## sapphire (Al2O3), aluminum monovacancy adjacent to substitutional germanium on the aluminum site, charge +1, spin 3/2, about C3 symmetry, nucleus: Al with 6 O at 1.82 to 2.00 Å, 1.93 Å from the atom with the most spin, mean of 3 alike
HSE06 results
remark: a state with opposed spins is lower; the ground state is unsure; the isotropic part lacks core polarization
smallest-magnitude principal value of the ²⁷Al hyperfine tensor: -7.28 MHz
principal ²⁷Al hyperfine coupling of second-largest magnitude: -8.59 MHz
principal ²⁷Al hyperfine coupling of largest magnitude: -8.76 MHz